With DFT (r2SCAN), we obtain for a (001) slab of triclinic Ti7S12 [P-1, triclinic] a DFT-r2SCAN adsorption energy of atomic hydrogen of -0.51 eV.

Calculations on the (112) surface of AgCu2PTe4 [I-42m] (slab: large) with DFT (r2SCAN) yield a DFT-r2SCAN adsorption energy of atomic hydrogen of -0.35 eV.

Calculations on the (10-10) surface of TlMo3Se3 [P63/m] with DFT (r2SCAN) yield a DFT-r2SCAN adsorption energy of atomic hydrogen of 0.73 eV, a DFT-r2SCAN adsorption energy of atomic nitrogen of 1.58 eV and a hydrogen adsorption energy minus nitrogen adsorption energy with the r2SCAN meta-GGA functional of -0.85 eV.

Calculations on a (001) slab of orthorhombic Lu2Ni2Zn [Immm, orthorhombic] (slab: large) with DFT (r2SCAN) yield a DFT-r2SCAN adsorption energy of atomic hydrogen of -0.49 eV.